First-principles data

## W2SO5 in P4mm, +0.5% biaxial strain in the (110) plane
PBEsol results
remark: doubtful: it relaxed to a cell whose proportions differ from the given one's by over 8%; without LO-TO splitting
highest phonon wavenumber at q = 0 (without LO–TO splitting): 1034 cm^-1

## Ag₂PbTe₃ in Imm2
LDA results
remark: without LO-TO splitting
highest phonon wavenumber at q = 0 (without LO–TO splitting): 161 cm^-1